Computed values

| compound | system | theory | remark | (+2/+1) charge transition level above the VBM of amorphous InGa<sub>3</sub>Zn<sub>2</sub>O<sub>8</sub> [eV] |
|---|---|---|---|---|
| an O vacancy with added 2 F near the interface of amorphous HfO2 on amorphous InGa3Zn2O8 | 2.0 Å into the amorphous HfO2 from interface 1 | HISS | one site in one model; a metastable level in HSE06; includes a wider rearrangement of the stack; the same calculation in HSE06 missed its lab check | 2.65 |
| O vacancy with 2 of its neighboring O swapped for 2 N, near the a-Al<sub>2</sub>O<sub>3</sub>/a-InGa<sub>3</sub>Zn<sub>2</sub>O<sub>8</sub> interface | 0.3 Å deep in a-InGa<sub>3</sub>Zn<sub>2</sub>O<sub>8</sub>, measured from interface 1 | r²SCAN | one site in one model; a metastable level in HSE06; includes a wider rearrangement of the stack; the same calculation in HSE06 missed its lab check | 0.54 |